Simulation summary

| crystal | space group | case | theory | remark | result | observed |
|---|---|---|---|---|---|---|
| D1a Cu4Ti | - | +4.5% biaxial strain in the (001) plane, other dimensions held | r2SCAN | - | D(E) averaged from about 0.2 eV below to about 0.2 eV above EF 0.504 states/eV per atom; half-trace of the in-plane stress tensor (compression negative) 11.43 GPa | - |
| NiCoIn2Sb2 | R3m | - | BEEF-vdW | - | D(E) averaged from about 0.2 eV below to about 0.2 eV above EF 0.435 states/eV per atom | - |
| Sn2AgNi3Sb | Cm | - | r2SCAN | - | D(E) averaged from about 0.2 eV below to about 0.2 eV above EF 0.426 states/eV per atom | - |
| Al2Mn6O | P-3m1 | - | PBEsol+SOC | - | D(E) averaged from about 0.2 eV below to about 0.2 eV above EF 0.877 states/eV per atom; largest single-site spin moment (m_max) 2.985 μ_B; largest single-atom μ_orb (magnitude) 0.006 μ_B | - |
| CdAg3 | Pm-3m | - | PBEsol | - | D(E) averaged from about 0.2 eV below to about 0.2 eV above EF 0.266 states/eV per atom; Fermi-surface average of vF 12.79 10⁵ m/s; Voigt–Reuss–Hill shear modulus 31.55 GPa; Hill-averaged Young's modulus 86.20 GPa; elastic stiffness c11 128.9 GPa; elastic stiffness c12 96.65 GPa | - |
| CoHf4Zr | P4/mmm | +2.4% uniaxial strain along [001] | HSE06 | - | D(E) averaged from about 0.2 eV below to about 0.2 eV above EF 0.808 states/eV per atom | - |
| ordered Zr0.5Ti0.5Se2 | P2/m | -1% biaxial strain in the (001) plane | r2SCAN+D3(BJ) | - | D(E) averaged from about 0.2 eV below to about 0.2 eV above EF 0.098 states/eV per atom; energy difference ΔE with respect to the unstrained lattice 1.346 meV/atom; half-trace of the in-plane stress tensor (compression negative) -0.885 GPa | - |
| Au2MoNb2 | I4/mmm | - | MS-PBEl | - | D(E) averaged from about 0.2 eV below to about 0.2 eV above EF 0.532 states/eV per atom | - |
| PbSc4AsTe2 | P2/m | - | r2SCAN+rVV10 | - | D(E) averaged from about 0.2 eV below to about 0.2 eV above EF 0.363 states/eV per atom | - |
| Hf2Co2Cu | P4/mbm | on the lattice of Hf2Co2Au | AM05 | - | D(E) averaged from about 0.2 eV below to about 0.2 eV above EF 0.951 states/eV per atom | - |
| Cu3Rh2Mo3 | R32 | - | vdW-DF-cx | - | D(E) averaged from about 0.2 eV below to about 0.2 eV above EF 0.773 states/eV per atom | - |
| MnCoIn | I4mm | - | PBEsol | - | D(E) averaged from about 0.2 eV below to about 0.2 eV above EF 0.681 states/eV per atom; Fermi-surface average of vF 3.148 10⁵ m/s; spin polarisation near the Fermi level -35.32 %; Voigt–Reuss–Hill shear modulus 58.81 GPa; Hill-averaged Young's modulus 152.6 GPa; elastic stiffness c11 168.2 GPa | - |
| Ir2AgZn5 | I4/mmm | - | LDA | - | D(E) averaged from about 0.2 eV below to about 0.2 eV above EF 0.391 states/eV per atom | - |
| ZnAuNi2 | I4/mmm | -2.25% biaxial strain in the (001) plane | HSE06 | doubtful: the average over energy may be far from the value at the Fermi level itself, and can even change the other way | D(E) averaged from about 0.2 eV below to about 0.2 eV above EF 0.431 states/eV per atom | - |
| Mn | P6_3/mmc | at 15 GPa | TASK | - | D(E) averaged from about 0.2 eV below to about 0.2 eV above EF 1.151 states/eV per atom | - |
| Pb4CoMn3Y2 | P-4m2 | - | PBEsol | not the ground state; doubtful: two programs disagree under PBEsol | D(E) averaged from about 0.2 eV below to about 0.2 eV above EF 0.884 states/eV per atom; spin polarisation near the Fermi level 15.05 % | - |
| hexagonal Co3N | - | - | HSE06 | - | D(E) averaged from about 0.2 eV below to about 0.2 eV above EF 0.087 states/eV per atom; spin polarisation near the Fermi level 40.67 %; largest single-site spin moment (m_max) 1.426 μ_B | - |
| Ga5N3PAs | R3m | - | PBEsol | doubtful | D(E) averaged from about 0.2 eV below to about 0.2 eV above EF 0.070 states/eV per atom | - |
| PbMnSc | P4/nmm | - | HSE06 | - | D(E) averaged from about 0.2 eV below to about 0.2 eV above EF 0.326 states/eV per atom; spin polarisation near the Fermi level -56.77 %; largest single-site spin moment (m_max) 4.099 μ_B | - |
| MnCo | Cmmm | - | LDA+SOC | not the ground state | D(E) averaged from about 0.2 eV below to about 0.2 eV above EF 1.714 states/eV per atom; largest single-site spin moment (m_max) 0.011 μ_B | - |
| HfPdHg2 | P4/mmm | - | MS-PBEl | - | D(E) averaged from about 0.2 eV below to about 0.2 eV above EF 0.790 states/eV per atom | - |
| W3Pt2 | P63/mmc | - | vdW-DF-C09 | - | D(E) averaged from about 0.2 eV below to about 0.2 eV above EF 1.175 states/eV per atom | - |
| SnGe2Si2 | Imm2 | +4.5% uniaxial strain along [100] | r2SCAN | - | D(E) averaged from about 0.2 eV below to about 0.2 eV above EF 0.034 states/eV per atom; energy difference ΔE with respect to the unstrained lattice 17.47 meV/atom; uniaxial tensile stress (negative in compression) 5.077 GPa | - |
| SbBS | R-3m | on the lattice of SbBSe | r2SCAN | - | D(E) averaged from about 0.2 eV below to about 0.2 eV above EF 0.131 states/eV per atom | - |
| Cu2Sb-type MnAlGe | P4/nmm | +0.5% uniaxial strain along [100] | LDA | - | D(E) averaged from about 0.2 eV below to about 0.2 eV above EF 0.618 states/eV per atom; spin polarisation near the Fermi level -21.22 %; largest single-site spin moment (m_max) 2.118 μ_B | unstrained MnAlGe (Cu2Sb type, P4/nmm): ordered moment 1.7 μB (for Mn, M(I) site) |
| Mo2TaS4 | C2/m | - | MS-PBEl | - | D(E) averaged from about 0.2 eV below to about 0.2 eV above EF 0.335 states/eV per atom | - |
| PbAlTi6 | P-6m2 | - | WC | doubtful: the average over energy may be far from the value at the Fermi level itself, and can even change the other way | D(E) averaged from about 0.2 eV below to about 0.2 eV above EF 0.923 states/eV per atom | - |
| Y5AsSe4 | Immm | - | HSE03 | - | D(E) averaged from about 0.2 eV below to about 0.2 eV above EF 0.409 states/eV per atom | - |
| Br | Immm | - | MVS | - | D(E) averaged from about 0.2 eV below to about 0.2 eV above EF 0.545 states/eV per atom; Fermi-surface average of vF 8.508 10⁵ m/s | - |
| HfCu2P2 | P-3m1 | -1.5% biaxial strain in the (0001) plane | HSE06 | - | D(E) averaged from about 0.2 eV below to about 0.2 eV above EF 0.085 states/eV per atom; energy difference ΔE with respect to the unstrained lattice 6.121 meV/atom; half-trace of the in-plane stress tensor (compression negative) -4.355 GPa | - |
| InMgSb | R3m | - | PBEsol | - | D(E) averaged from about 0.2 eV below to about 0.2 eV above EF 0.346 states/eV per atom | - |
| Ag3CrSe4 | P-43m | - | TASK | - | D(E) averaged from about 0.2 eV below to about 0.2 eV above EF 0.453 states/eV per atom; spin polarisation near the Fermi level 59.36 %; largest single-site spin moment (m_max) 2.665 μ_B | - |